Calculated properties

- amorphous In-Ga-Zn-O (In:Ga:Zn = 1:3:2), O atom (bonded to 1 In, 1 Ga and 1 Zn; 3.67 Å from the defect) at an O vacancy (charge 0; the missing O was bonded to 1 In, 1 Ga and 1 Zn; nearest metals Ga at 1.4 Å, Zn at 1.6 Å, In at 2.4 Å, Ga at 3.1 Å and In at 3.4 Å): HSE06 on r2SCAN geometries (remark: such values missed their lab check; a learned potential made the glass) electric quadrupole coupling constant C_Q of the O-17 nucleus 5.25 MHz
- breaking of the boron–oxygen bond of B(OH)F–OSi(OH)3, a molecular model of borosilicate glass, by HF together with the H3O⁺ ion in water, 3 further explicit waters, etchant at 1 mol/L, its parts already together, associative path: PBE0-D3(BJ)/SMD//B3LYP-D4 (remark: this method missed its lab check; no saddle was found, so a constrained structure stands in for it) ΔG(separated reactants → B-O cleavage TS3) at 25 °C 32.5 kJ mol⁻¹
- gaseous ZrBr, name: zirconium monobromide: B2GP-PLYP-D3(BJ)//ωB97X-D3(BJ) (remark: the doublet is spin-contaminated, so the true gap may differ much; a ground state's spin is unsure) ΔE_elec (doublet − quartet) 0.09 eV
- a (001) superlattice of rock-salt MgO and BeO, 1 and 1 cation planes in turn, stress-free, space group P21, pseudocubic axes a ≤ b, single domain at 0 K and fixed strain: LDA (remark: not checked against measurements; the rock-salt cell is probably only metastable; r2SCAN+rVV10 misses the rise in permittivity seen in real (Be,Mg)O films) lowest eigenvalue of ε(0) 6.82, middle principal value of the diagonalised static permittivity tensor 8.05, maximum principal static relative permittivity 8.20
- otherwise H-saturated Si(001)(2×1), reaction Br* + H* → HBr(g) (recombinative desorption) at neighbouring atoms of two dimers in one row (Si-Br and Si-H), 2.36 nm² cell: rev-vdW-DF2//r2SCAN+rVV10 (remark: not checked against measurements) net reaction energy to the desorbed, separated products 3.17 eV, E_rxn, adsorbed final state, no desorption 2.77 eV, energy of desorption of the gaseous product 0.40 eV
- O vacancy with 2 added F atoms near the amorphous Al2O3/amorphous InGaZnO4 interface, 6.4 Å into the amorphous InGaZnO4 from interface 1: HISS (remark: one site in one model; the defect moves or rebonds away from this site; a lower structure may be missing; not checked against measurements) energy released on binding 2 free F atoms, for E_F = E_VBM of amorphous InGaZnO4 2.09 eV, E_b relative to 2 free F atoms (positive if bound), E_F at midgap of a-InGaZnO4 5.64 eV
- N on O's site in amorphous In-Ga-Zn oxide (In:Ga:Zn = 3:1:1), at an O site originally bonded to Ga at 1.85 Å, Ga at 1.95 Å, In at 2.16 Å: HSE06 (relaxed in HSE06) (remark: a learned potential made the glass; not checked against measurements, and a related check on crystals missed; one site in one model) incorporation energy of ½N2 into the O vacancy (initial charge 0, final charge -1, Fermi energy at the CBM, negative if exothermic) 0.97 eV, incorporation energy of ½N2 into the O vacancy (initial charge +2, final charge -1, Fermi energy at the CBM, negative if exothermic) 3.30 eV
- Ge(110):H (1 H per top Ge), etch step (*Ge)(*GeH)2GeH + HBr(g) → (*Ge)(*GeH)GeHBr + *GeH2 (HBr breaking the Ge-Ge chain bond), 1.36 nm² cell: r2SCAN+rVV10 (remark: its k-points omit Γ, so the gap may be too wide) highest occupied level of the slab relative to the vacuum level before reaction -4.97 eV, lowest unoccupied orbital energy of the initial slab on the absolute vacuum scale -2.84 eV
- A-La2O3, N_O defect, charge 0, spin 1/2, on the O site with 6 La at a mean 2.73 Å, about D3d symmetry, nucleus: La with 6 O at 2.35 to 2.73 Å and 1 N at 2.76 Å, 2.76 Å from the atom with the most spin, mean of 6 alike: HSE06 (remark: the isotropic part lacks core polarization) smallest-magnitude principal value of the ¹³⁹La hyperfine tensor -4.19 MHz, intermediate-magnitude principal value of the HFC tensor A(¹³⁹La) -6.10 MHz, lanthanum-139 principal hyperfine constant A_zz (largest in magnitude) 23.6 MHz
- [Ga(H2O)6]³⁺(aq) + C2H7NO(aq) ⇌ [Ga(C2H7NO)(H2O)4]³⁺(aq) + 2 H2O, ligand, in any protonation state: ethanolamine: DLPNO-CCSD(T)/CBS//B3LYP-D4 plus ωB97M-V/SMD solvation with no outer waters (remark: the same calculation in ωB97M-V/SMD missed its lab check; the method's mean absolute error on like measurements is 9.5 log units) decadic logarithm of the complexation constant at 25 °C 11.1
- gas-phase dissociative electron attachment e⁻ + AcOEt → CH3C(O)OCH2⁻ + CH3, parent molecule: ethyl acetate: r2SCAN-D4//ωB97X-D3(BJ) (remark: not checked against measurements) thermochemical reaction threshold ΔE(0 K) 3.05 eV
- RuAl (space group Pm-3m), in shear on (123) along [11-1], other stresses relaxed: r2SCAN (remark: run without spin, though a magnetic state lies lower at the highest stress; past the first instability in r2SCAN) E_strain at shear strain γ = 21% 188.8 meV atom⁻¹, E_strain at shear strain γ = 24.5% 248.4 meV atom⁻¹, E_strain at shear strain γ = 26% 274.1 meV atom⁻¹, E_strain at shear strain γ = 28% 309.6 meV atom⁻¹, E_strain at shear strain γ = 31.5% 368.8 meV atom⁻¹
- amorphous In-Ga-Zn oxide (In:Ga:Zn = 1:1:2), H atom (of a hydroxyl; nearest O at 0.978 and 2.27 Å; its O has Ga at 1.90 Å (which has 4 O), Zn at 2.07 Å (5 O)) at interstitial H (charge +1; as a hydroxyl; nearest metals Ga at 2.4 Å, Zn at 2.6 Å, Zn at 2.8 Å, Ga at 2.8 Å and In at 3.0 Å): LAK on r2SCAN geometries (remark: such values missed their lab check, which had only other elements; a learned potential made the glass) C_Q(²H) 0.261 MHz, quadrupole asymmetry parameter η 0.04
- amorphous In-Ga-Zn-O (In:Ga:Zn = 1:1:4), O atom (bonded to 2 In and 2 Zn; 3.75 Å from the defect) at interstitial H (charge -1; as a hydroxyl; nearest metals Zn at 2.5 Å, In at 2.5 Å, Zn at 2.6 Å, Zn at 2.6 Å and In at 2.7 Å): HSE06 on r2SCAN geometries (remark: such values missed their lab check; a learned potential made the glass; it may ionize in a larger cell; metals trap two of the electrons, and in HSE06 such forms are almost never as stable as charge +1; includes a lasting rearrangement of the glass) electric quadrupole coupling constant C_Q of the O-17 nucleus 3.20 MHz
- aqueous cleavage of the Si-O bond of SiH(OSiH3)2-OSiH3 (a cluster model of hydrogen silsesquioxane) by water (helped by H3PO4), 3 further explicit waters, etchant at 1 mol/L, associative path: r2SCAN-D4/SMD//B3LYP-D4 (remark: this method missed its lab check) Gibbs free energy of activation ΔG‡ at 25 °C for the greatest climb from the reactants or any previously reached minimum 69.3 kJ mol⁻¹, log10 of the per-bond transition state theory rate in s⁻¹ at 25 °C in 1 M etchant 0.7
- Y3Ni6Al2 (space group #229), r2SCAN structure: r2SCAN + Boltzmann transport with a constant mean free path (remark: not checked against measurements) orbital magnetoresistance with the field perpendicular to the current (three-axis average, field × mean free path = 100 T nm) 4.0 %, orbital magnetoresistance with the field perpendicular to the current (three-axis average, field × mean free path = 1000 T nm) 72 %, ordinary (orbital) longitudinal magnetoresistance averaged over three axes at a field–mean-free-path product of 100 T nm 2.4 %, ordinary (orbital) longitudinal magnetoresistance averaged over three axes at a field–mean-free-path product of 1000 T nm 32 %